Crystal, Case, Method, Remark, Activation barrier (from the adsorbed state) [eV]
α-cristobalite SiO2(101) with 4.9 single silanols per nm², "etch step (*O)3SiF + HCl(g) + H2O(g) → (*O)2SiClF + *OH + H2O(g) (HCl breaking the Si-O back bond, with H2O as the proton's relay), 1.63 nm² cell", HSE06-D3(BJ)//r2SCAN+rVV10 with a CCSD(T) cluster correction, r2SCAN+rVV10 missed its lab check on barriers; a higher saddle may lie on the way; a proton is already shared or passed in the adsorbed state, 2.01